Q: What does r²SCAN+rVV10 give for Mo9NiSi6 (space group Cm)?
A: The modulus of elasticity in shear is 106 GPa and the tensile modulus is 279 GPa.

Q: What does r²SCAN give for O4Pd2Y (space group I4_1/a)?
A: The modulus of elasticity in shear is 66 GPa and the tensile modulus is 177 GPa.

Task: estimate the r²SCAN result for HgNd4S2 (space group R-3m).
Answer: modulus of elasticity in shear 19 GPa and tensile modulus 52 GPa

Task: estimate the r²SCAN result for AsInO3 (space group R3m).
Answer: modulus of elasticity in shear 25 GPa and tensile modulus 69 GPa

Q: What does r²SCAN give for V3P (space group P42/n)?
A: The modulus of elasticity in shear is 99 GPa and the tensile modulus is 257 GPa.

Task: estimate the r²SCAN result for Ag2Mg7 (space group P-3m1).
Answer: modulus of elasticity in shear 21 GPa and tensile modulus 56 GPa

Task: estimate the r²SCAN result for CuFeIrS4 (space group Imma).
Answer: modulus of elasticity in shear 46 GPa and tensile modulus 121 GPa

Q: What does r²SCAN give for Cu6Pd12Te (space group R-3)?
A: The modulus of elasticity in shear is 39 GPa and the tensile modulus is 109 GPa.

Q: What does r²SCAN+D4 give for β-cadmium dihydroxide?
A: The modulus of elasticity in shear is 26 GPa and the tensile modulus is 66 GPa.

Task: estimate the GGA-PBEsol result for A15 IrMo3.
Answer: modulus of elasticity in shear 120 GPa and tensile modulus 319 GPa

Task: estimate the r²SCAN result for CuNiF6 (space group R-3).
Answer: modulus of elasticity in shear 23 GPa and tensile modulus 60 GPa

Task: estimate the r²SCAN result for ScB4 (space group P4/mbm).
Answer: modulus of elasticity in shear 106 GPa and tensile modulus 266 GPa

Task: estimate the r²SCAN result for La3O12Sc5 (space group Ia-3d).
Answer: modulus of elasticity in shear 63 GPa and tensile modulus 163 GPa

Q: What does r²SCAN give for SnTe4Tl2Zn (space group I-42m)?
A: The modulus of elasticity in shear is 13 GPa and the tensile modulus is 34 GPa.

Task: estimate the r²SCAN+rVV10 result for cubic antiperovskite AsMg3N.
Answer: modulus of elasticity in shear 82 GPa and tensile modulus 192 GPa

Q: What does r²SCAN+rVV10 give for Al2Mg3S6 (space group R3)?
A: The modulus of elasticity in shear is 20 GPa and the tensile modulus is 52 GPa.

Q: What does r²SCAN give for Ba2IrO4 (space group I4/mmm)?
A: The modulus of elasticity in shear is 55 GPa and the tensile modulus is 143 GPa.

Q: What does r²SCAN+rVV10 give for alpha-pentatantalum trisilicide (space group I4/mcm)?
A: The modulus of elasticity in shear is 127 GPa and the tensile modulus is 322 GPa.

Q: What does r²SCAN give for AlGa3Mg3 (space group Imm2)?
A: The modulus of elasticity in shear is 13 GPa and the tensile modulus is 35 GPa.

Task: estimate the r²SCAN result for CsCu4Se3 (space group P4/mmm).
Answer: modulus of elasticity in shear 16 GPa and tensile modulus 44 GPa

Task: estimate the r²SCAN result for Ga5In3O12 (space group Ia-3d).
Answer: modulus of elasticity in shear 74 GPa and tensile modulus 194 GPa

Q: What does r²SCAN+U give for MnO4Sc2 (space group Fd-3m)?
A: The modulus of elasticity in shear is 68 GPa and the tensile modulus is 179 GPa.

Q: What does r²SCAN give for V-phase AlSc2Si2?
A: The modulus of elasticity in shear is 80 GPa and the tensile modulus is 193 GPa.

Task: estimate the r²SCAN result for Mg3Te4Zn (space group I-42m).
Answer: modulus of elasticity in shear 16 GPa and tensile modulus 41 GPa